First-principles data

| formula | symmetry | theory | result |
|---|---|---|---|
| FrK<sub>2</sub>O<sub>4</sub>V | I-42m | r2SCAN+U | electron mass (in the ab plane) 1.4 m_e; electron mass (along c) 7.2 m_e |
| Ba<sub>3</sub>O<sub>9</sub>PtRuY | C2/m | r²SCAN | electron mass (along b) 0.99 m_e; electron mass (at 7° from c) 33 m_e |
| Ba<sub>2</sub>NbS<sub>6</sub>Sc | R-3m | r²SCAN | electron mass (in the ab plane) 0.31 m_e; electron mass (along c) 0.27 m_e |
| KUI2Br8 | P-1 | r2SCAN+rVV10 | electron mass (at 20° from the normal to the ac plane) 1.4 m_e; electron mass (at 17° from a) 27 m_e |
| AgPbF6 | P-1 | r²SCAN | electron mass (at 17° from [01−1]) 15 m_e; electron mass (at 20° from [011]) 27 m_e |
| CaYbI4 | C2/m | r2SCAN+rVV10 | electron mass (along c) 0.48 m_e; electron mass (along b) 0.48 m_e; electron mass (normal to the bc plane) 2.8 m_e |
| O<sub>39</sub>Sr<sub>16</sub>V<sub>12</sub> | P1 | r2SCAN+U | electron mass (at 8° from the normal to the ac plane) 0.26 m_e; electron mass (along a) 1.9 m_e |
| C<sub>13</sub>H<sub>18</sub>ClNO<sub>2</sub> | P-1 | r2SCAN+rVV10 | electron mass (at 12° from a) 2.4 m_e; electron mass (at 12° from c) 8.2 m_e |